Calculated properties

HfCp(NMe2)3 adsorbed on amorphous SiO2 with 2.1 OSiMe3 and 2.1 OH per nm², coverage 0.69 per nm², intact by r2SCAN+rVV10 (remark: one small patch, and a learned potential made the glass; the surface is metastable, as it has a lower form) -> slab deformation energy 0.06 eV, adsorbate deformation energy 0.04 eV, interaction term of the adsorption energy, with adsorbate and surface in their deformed geometries -0.90 eV, E_c^nl contribution to E_ads -0.62 eV